Calculated properties

According to r2SCAN, the point defect Be<sub>Hf</sub> in monoclinic hafnium(IV) oxide [No. 14] (spin state with total moment 0 μB for defect charge 0 and 1 μB for defect charge -1, metastable form of the defect at charge -1) (remark: it has rearranged away from the named sites; the same atoms are lower as another defect; one charge is never the lowest (negative U)) has a mass-weighted structural difference ΔQ = (Σ m<sub>i</sub> ΔR_i²)^½ between charge states 0 and -1 of 5.97 amu^½ Å and a maximum atomic displacement between charge states 0 and -1 of 0.90 Å.
According to HISS, Nb on Si's site in diamond cubic Si [Fd-3m] (net spin 0 μB at charge +1 and 1 μB at charge 0) has a mass-weighted structural difference ΔQ = (Σ m<sub>i</sub> ΔR_i²)^½ between charge states +1 and 0 of 9.02 amu^½ Å and a maximum atomic displacement between charge states +1 and 0 of 0.82 Å.
At the HSE06 level, the point defect Ir<sub>i</sub> in α-quartz silicon(IV) oxide (spin state with total moment 0 μB for defect charge -1 and 1 μB for defect charge -2, metastable form of the defect at charge -1) shows a mass-weighted structural difference ΔQ = (Σ m<sub>i</sub> ΔR_i²)^½ between charge states -1 and -2 of 4.80 amu^½ Å and a maximum atomic displacement between charge states -1 and -2 of 0.34 Å.
According to HSE06, the point defect Ti<sub>i</sub> in beta-trisilicon tetranitride [No. 176] (total magnetic moment 2 μB for q = +2 and 3 μB for q = +1) has a mass-weighted structural difference ΔQ = (Σ m<sub>i</sub> ΔR_i²)^½ between charge states +2 and +1 of 0.65 amu^½ Å and a maximum atomic displacement between charge states +2 and +1 of 0.04 Å.